| compound | system | theory | remark | result |
|---|---|---|---|---|
| α-cristobalite SiO$_{2}$(101) with 4.9 single Si-OH groups per nm² | reaction O-Hf(NEt2)3* + H2O + H2O → O-Hf(NEt2)2(OH)* + HNEt2 + H2O (co-reactant's ligand exchange; following O-H* + Hf(NEt2)4 → O-Hf(NEt2)3* + HNEt2; the grafted Hf is bonded to one O and one OH of the surface), 1.63 nm² surface cell | RPBE//r2SCAN+rVV10 | not checked against measurements | E$_{coads}$ of both molecules before reaction, negative = bound -0.63 eV; reaction energy ΔE, separated reactants → separated products, at the most favorable site found -1.46 eV |
| Si(100)-(2×1), with one H on each dimer atom | etch step (*Ge)2(*SiH)SiF + HF(g) + H2O(g) → (*Ge)2SiF2 + *SiH2 + H2O(g) (HF breaking the Si-Si dimer bond, with H2O as the proton's relay; Ge in place of two of the site's Si neighbours), 1.18 nm² cell | HSE06-D3(BJ)//r2SCAN+rVV10 | not checked against measurements | total adsorption energy of both molecules before reaction, negative if bound -0.73 eV; reaction energy ΔE = E(separated products) − E(separated reactants) -1.38 eV; ΔE from separated reactants to adsorbed products, prior to desorption -1.59 eV; desorption energy of the gaseous reaction product 0.20 eV |
| amorphous Si3N4 with 4.3 NH2 and 4.3 NH per nm² | etch step (*N)2(*NH)Si(NH2) + HF(g) + HF(g) → (*N)(*NH)SiF(NH2) + *NH + HF(g) (HF breaking the Si-N back bond (to *N), with a second HF as the proton's relay), at the Si that starts bonded to N at 1.71, N at 1.71, N at 1.81 and N at 1.85 Å, whose 1.81 Å bond breaks, 1.16 nm² cell | r2SCAN+rVV10 | not checked against measurements; a lower adsorbed state, with the proton already passed, may exist; a proton is already shared or passed in the adsorbed state; one patch of a glass that a learned potential made; one site of one small amorphous model; the surface is metastable, as it has a lower form | total adsorption energy of the two co-adsorbed reactants (negative for exothermic adsorption) -1.76 eV |